Computed values

## zirconium platinum nickel germanide Zr₂PtNiGe₄ (Pm)
DFT-HSE06 results
density of states within about 0.4 eV of the Fermi energy: 0.329 states/eV per atom

## Sc-Co-Zn compound Sc₃Co₂Zn₃ (P6̄2m), neutral zinc monovacancy, 24-atom cell
DFT-HSE06 results
density of states within about 0.4 eV of the Fermi energy: 0.535 states/eV per atom

## gallium aluminum arsenide Ga₃AlAs₄ (P3m1), tellurium incorporated on the arsenic sublattice (site 6 of 8), 1 in 24
DFT (LDA) results
remark: doubtful: it includes the strain energy of another functional's geometry
substitutional energy: 0.87 eV

## Ca-Ir-Sn compound CaIr₂Sn₂ (P4/nmm)
SCAN+rVV10 results
remark: doubtful: it includes the strain energy of another functional's geometry
ΔHf: -0.51 eV atom⁻¹

## BaAg2CuF8 (I-4), neutral Ag vacancy (4-fold site), 24-atom cell, from the pure elements
r2SCAN+rVV10 results
remark: doubtful: it includes the strain energy of another functional's geometry
defect formation energy: 4.37 eV

## Nb-Mo-Co compound Nb₂MoCo (Fm3̄m), (110) slab, 4.4 Å film
DFT-r2SCAN results
magnetic moment per atom: 0.30 μ_B/atom

## BaAu3Si (I4mm), (100) surface, 9.3 Å film
DFT-HSE06 results
remark: doubtful: it includes the strain energy of another functional's geometry
γ_surf: 0.66 J/m²

## Zr-Rh compound Zr₂Rh₂₅ (I4/mmm), middle pair
DFT-PBEsol results
density of states within about 0.4 eV of the Fermi energy: 1.279 states/eV per atom

## Ga₃Al₄As₆Sb (Imm2), neutral gallium monovacancy (site 2 of 3), 28-atom cell
DFT-HSE06 results
remark: doubtful
total magnetic moment per cell: 0.000 μ_B
largest atomic spin magnetic moment: 0.001 μ_B

## SrAuSbSe₃(010) slab (P2₁/m), 8.0 Å film
DFT-PBEsol results
theoretical Eg (direct): 1.096 eV

## Heusler FeCo2Ge (Fm-3m), Pd substituting for Fe, 1 in 8
DFT-PBEsol results
substitutional energy: 0.07 eV

## La₂PdPtPAsO₂ (Pmm2)
DFT-r2SCAN results
volume: 18.3 Å³ per atom

## calcium iridium aluminum silicide CaIrAl₄Si₂ (P4/mmm), nickel incorporated on the silicon sublattice, 1 in 8
DFT-r2SCAN results
density of states within about 0.4 eV of the Fermi energy: 0.270 states/eV per atom

## Ba-Sr-Ga-Al compound BaSrGa₂Al₂ (P4mm)
DFT (LDA) results
density of states within about 0.4 eV of the Fermi energy: 0.354 states/eV per atom

## Cr₄Cu₂CN (Pmm2)
DFT-PBEsol results
magnetic moment per atom: 0.01 μ_B/atom

## trizirconium tetranitride(112̄0) slab (R3̄m), 8.5 Å film
DFT-PBEsol results
γ_surf: 2.17 J/m²

## Cd₄HgSeTe₄ (Imm2)
DFT-HSE06 results
B0: 41 GPa

## MnCo2Sn (Fm-3m), Ga substituting for Co, 25% Ga
TM results
density of states within about 0.4 eV of the Fermi energy: 0.367 states/eV per atom
spin polarisation in the vicinity of the Fermi level: 14.69 %
total magnetic moment per cell: 10.12 μ_B
largest atomic spin magnetic moment: 3.329 μ_B

## FeAlF6 (P-31c), neutral Al-on-Fe antisite, 48-atom cell
DFT (LDA) results
total magnetic moment per cell: 25 μ_B
largest atomic spin magnetic moment: 4.304 μ_B

## Zr-Ta-Ru-Ga compound ZrTa₂Ru₄Ga (C2/m)
PET-MAD-S 1.6 (machine-learned potential) results
remark: doubtful
E_mix (ref. Zr₃Ru₄Ga and Ta₃Ru₄Ga, both R3̄m): -24.24 meV/atom

## NiBiTe (Pmn21), Al substituting for Ni, 1 in 8
optB86b-vdW results
density of states within about 0.4 eV of the Fermi energy: 0.491 states/eV per atom

## Hf-Ru-Rh compound Hf₅RuRh₄ (P4/mmm), (110) slab, 7.0 Å film
DFT-HSE06 results
theoretical band gap Eg: 0.00 eV

## Ca-Mg-In compound Ca₄MgIn₃ (R3̄m), silver incorporated on the magnesium sublattice, 1 in 4
SevenNet-l3i5 (machine-learned potential) results
substitutional energy: -0.37 eV

## titanium molybdenum carbide Ti₂Mo₂C₃ (R3̄m), nitrogen incorporated on the carbon sublattice (next to 6 Ti), 1 in 12
DFT-r2SCAN results
density of states within about 0.4 eV of the Fermi energy: 0.292 states/eV per atom

## Bi₃Te₂Se₂ (C2/m), bromine incorporated on the selenium sublattice, 10% Br
MS-B86bl results
density of states within about 0.4 eV of the Fermi energy: 0.387 states/eV per atom

## hafnium palladium silicide Hf₂PdSi₂ (C2/m), (100) slab, 13.4 Å film
DFT-HSE06 results
workfunction: 4.09 eV

## magnesium mercury sulfide MgHgS₂ (I4̄2d), neutral magnesium monovacancy, 40-atom cell, from the pure elements
PBEsol+D3(BJ) results
remark: doubtful: it includes the strain energy of another functional's geometry
defect formation energy: 5.83 eV

## gallium aluminum antimonide GaAl₆Sb₇ (R3m)
DFT-HSE06 results
theoretical widest gap in the density of states around EF: 1.398 eV
theoretical highest occupied to lowest unoccupied eigenvalue gap: 1.398 eV

## trititanium aluminide (I4/mmm), neutral interstitial boron atom, 36-atom cell, Ti-rich
PET-OMAD-S (machine-learned potential) results
defect formation energy: -0.05 eV

## Y5PtZn4 (P4/mmm)
DFT-PBEsol results
ΔHf: -0.53 eV atom⁻¹

## Ca₂O₂Cl₃(010) slab (C2/m), 6.0 Å film
MACE-MPA-0 (machine-learned potential) results
γ_surf: 0.29 J/m²

## Cs2NiH4 (I4/mmm)
MACE-MPA-0 (machine-learned potential) results
remark: without LO-TO splitting
ω_max(Γ): 1908 cm⁻¹